MACE-MPA-0 (machine-learned potential) predicts that Ba2ZrTaO6 in P4/mmm, No. 123 has a volume of 14.8 Å³/atom.

AM05 predicts that BaSrHfNbO6 in I-4m2, No. 119 has a density of states within about 0.4 eV of the Fermi level of 0.225 states/eV per atom.

optB88-vdW predicts that PtMoS4 in P-3m1, No. 164 (remark: doubtful) has a density of states within about 0.2 eV of the Fermi level of 0.211 states/eV per atom.

PET-MAD-S 1.6+D3(BJ) (machine-learned potential) predicts that ordered W0.5Mo0.5Se2 in P-6m2, No. 187 ((0001) plane strained biaxially by +3%) has a lowest optical phonon at the zone centre (negative if imaginary) of 13.67 cm⁻¹.

BLYP predicts that La2CoZrO6 in Fm-3m, No. 225 (remark: not the ground state) has a net moment of 0.10 μB/atom.

DFT-PBEsol gives a sheet of As2Te3 (uniaxial strain of +1.5% parallel to the shortest primitive vector, no Poisson relaxation) a mean distance to the nearest neighbour of 2.715 Å, a height between the outermost atoms of 5.949 Å, a shortest distance from As to its first shell of neighbours of 2.634 Å and a longest distance from As to its first shell of neighbours of 2.934 Å.

DFT-PBEsol predicts that ordered PbHf0.5Ti0.5O3 in Pmm2, No. 25 (-1% uniaxial deformation along [010]) (remark: doubtful) has a mean electron mass of 1.00 m_e.

DFT-PBE predicts that CaB2CrO6 in R-3, No. 148 has a volume of 10.4 Å³/atom.